YGe3 [Cmcm], 6 GPa; HSE06; calculated band-gap energy 0.00 eV